Within r2SCAN, tetragonal Ru1 Tm3 Zn2 (P4/mmm, No. 123) is found to have a density ρ of 10.03 g cm⁻³, a signed distance to the hull of all other phases (positive above) of 4 meV per atom and a DOS at E_F of 0.67 per eV per atom.
cubic Ni4 Sc1 Zn1 (F-43m, No. 216) was studied in r2SCAN, where its density ρ equals 7.66 g cm⁻³, its signed distance to the hull of all other phases (positive above) equals -31 meV per atom, its atomisation energy per atom equals 4.40 eV atom⁻¹ and its DOS at E_F equals 0.59 per eV per atom.
rhombohedral Br3 V1 (R-3, No. 148) was studied in optB88-vdW, where its density ρ equals 4.50 g cm⁻³, its signed distance to the hull of all other phases (positive above) equals -37 meV per atom and its DOS at E_F equals 1.22 per eV per atom. Experimentally, it has a density of 4.2 g/cm³ (BiI3 type, 298 K, pycnometer).
Within r2SCAN, MgZr2Cu (P4/mmm) is found to have a density ρ of 5.60 g cm⁻³, a signed distance to the hull of all other phases (positive above) of 100 meV per atom, an atomisation energy per atom of 4.24 eV atom⁻¹ and a DOS at E_F of 0.48 per eV per atom.
monoclinic Co1 S8 Ti4 (C2/m, No. 12) was studied in r2SCAN, where its density ρ equals 3.66 g cm⁻³, its signed distance to the hull of all other phases (positive above) equals -5 meV per atom, its atomisation energy per atom equals 5.04 eV atom⁻¹ and its DOS at E_F equals 0.30 per eV per atom.
Within r2SCAN, orthorhombic Pb4 Y5 (Cmce, No. 64) is found to have a density ρ of 7.92 g cm⁻³, a signed distance to the hull of all other phases (positive above) of -11 meV per atom, an atomisation energy per atom of 4.30 eV atom⁻¹ and a DOS at E_F of 0.38 per eV per atom.
hexagonal Ba3 C3 N3 Rh1 (P6_3/m, No. 176) was studied in r2SCAN+rVV10, where its density ρ equals 4.62 g cm⁻³, its signed distance to the hull of all other phases (positive above) equals -81 meV per atom and its atomisation energy per atom equals 5.75 eV atom⁻¹.
Within r2SCAN+rVV10, tetragonal Bi2 Ca2 Ra2 S1 (I4/mmm, No. 139) is found to have a density ρ of 6.22 g cm⁻³, a signed distance to the hull of all other phases (positive above) of -33 meV per atom and an atomisation energy per atom of 3.78 eV atom⁻¹.
orthorhombic Ga1 Li3 O5 Si1 (Pna2_1, No. 33) was studied in r2SCAN, where its density ρ equals 3.26 g cm⁻³, its signed distance to the hull of all other phases (positive above) equals -8 meV per atom and its atomisation energy per atom equals 5.18 eV atom⁻¹.
Within r2SCAN+rVV10, pyrochlore Lu2Ti2O7 (Fd-3m) is found to have a density ρ of 7.44 g cm⁻³, a signed distance to the hull of all other phases (positive above) of 18 meV per atom and an atomisation energy per atom of 7.18 eV atom⁻¹. Experimentally, it has a density of 7.29 g/cm³.
Within r2SCAN+rVV10, SrWN3 (P1) is found to have a density ρ of 7.35 g cm⁻³, a signed distance to the hull of all other phases (positive above) of 56 meV per atom and an atomisation energy per atom of 5.82 eV atom⁻¹.
Within r2SCAN, PrCu2Ge2 (I4/mmm) is found to have a density ρ of 7.77 g cm⁻³, a signed distance to the hull of all other phases (positive above) of -74 meV per atom and a DOS at E_F of 0.25 per eV per atom.